Within DFT (r2SCAN), Cs2Ag2ZrSe4 (space group C222) (C222 order with 50% unlike pairs) is found to have a V/N of 31.4 Å3/atom.